According to r2SCAN+U+rVV10 shifted to the HSE06 gap, triclinic C₁₂H₂₄Ba₂Cl₂N₄NiO₁₈ [P1̄] has a static refractive index n(0) of 1.65, an ε_inf of 2.72, a refractive index at 589 nm of 1.68, a long-wavelength birefringence of 0.199, a Δn(589 nm) of 0.221 and a V_d of 32.
According to r2SCAN shifted to the HSE06 gap, triclinic Sr₂B₅O₉(OH)·H₂O [P1] has a static refractive index n(0) of 1.60, an ε_inf of 2.57, a refractive index at 589 nm of 1.61, a long-wavelength birefringence of 0.033, a Δn(589 nm) of 0.034 and a V_d of 85.
At the r2SCAN+U shifted to the HSE06 gap level, triclinic VSb₃(PO₄)₆ [P1] shows a static refractive index n(0) of 1.67, an ε_inf of 2.78, a refractive index at 589 nm of 1.69, a long-wavelength birefringence of 0.006, a Δn(589 nm) of 0.009 and a direct absorption onset at α = 1 μm⁻¹ of 3.42 eV.
At the r2SCAN+rVV10 shifted to the HSE06 gap level, monoclinic Sn₂SiS₄ [P2₁/c] shows a static refractive index n(0) of 2.68, an ε_inf of 7.17, a refractive index at 589 nm of 2.93, a long-wavelength birefringence of 0.161, a Δn(589 nm) of 0.216 and a direct absorption onset at α = 1 μm⁻¹ of 2.73 eV.
According to r2SCAN shifted to the HSE06 gap, cubic K₂NpPuO₆ [Fm3̄m] has a static refractive index n(0) of 2.14, an ε_inf of 4.58, a refractive index at 589 nm of 2.24, a V_d of 13, a direct absorption onset at α = 1 μm⁻¹ of 3.06 eV and a theoretical onset energy in excess of the band gap E_g of 0.28 eV.
According to r2SCAN+U+rVV10 shifted to the HSE06 gap, triclinic KLi₂MnBr₆ [P1̄] has a static refractive index n(0) of 1.98, an ε_inf of 3.94, a refractive index at 589 nm of 1.81, a long-wavelength birefringence of 0.425, a Δn(589 nm) of 0.238 and a direct absorption onset at α = 1 μm⁻¹ of 1.34 eV.
At the r2SCAN+U shifted to the HSE06 gap level, monoclinic AgCuFeF₆ [C2/c] shows a static refractive index n(0) of 1.62, an ε_inf of 2.63, a refractive index at 589 nm of 1.67, a long-wavelength birefringence of 0.095, a Δn(589 nm) of 0.133 and a V_d of 13.
According to r2SCAN+U shifted to the HSE06 gap, orthorhombic LiMnCr₂F₈ [Cmm2] has a static refractive index n(0) of 1.55, an ε_inf of 2.40, a refractive index at 589 nm of 1.59, a long-wavelength birefringence of 0.097, a Δn(589 nm) of 0.164 and a V_d of 10.
According to r2SCAN+U shifted to the HSE06 gap, monoclinic Bi₄Al₇CrO₁₈ [P2] has a static refractive index n(0) of 1.97, an ε_inf of 3.87, a refractive index at 589 nm of 2.01, a long-wavelength birefringence of 0.027, a Δn(589 nm) of 0.027 and a V_d of 33.
At the r2SCAN+rVV10 shifted to the HSE06 gap level, tetragonal CsRb₄CuO₂Se [P4/mmm] shows a static refractive index n(0) of 1.79, an ε_inf of 3.20, a refractive index at 589 nm of 1.86, a long-wavelength birefringence of 0.032, a Δn(589 nm) of 0.044 and a direct absorption onset at α = 1 μm⁻¹ of 2.79 eV.
According to r2SCAN shifted to the HSE06 gap, TeSeO4 [Cc] has a static refractive index n(0) of 2.06, an ε_inf of 4.26, a refractive index at 589 nm of 2.14, a long-wavelength birefringence of 0.274, a Δn(589 nm) of 0.326 and a V_d of 20.
According to r2SCAN shifted to the HSE06 gap, tetragonal MgGa₂SiAs₄ [I4̄2m] has a static refractive index n(0) of 3.12, an ε_inf of 9.76, a refractive index at 589 nm of 3.63, a long-wavelength birefringence of 0.038, a Δn(589 nm) of 0.150 and a direct absorption onset at α = 1 μm⁻¹ of 1.68 eV.